First-principles data

## radium rhodium silicide RaRh2Si2 (I4/mmm)
r²SCAN results
formation energy: -0.86 eV atom⁻¹

## sodium zinc tin selenide Na2ZnSnSe4 (I-4)
r2SCAN+rVV10 results
crystallographic density D_x: 4.13 g/cm3
E_coh: 3.17 eV atom⁻¹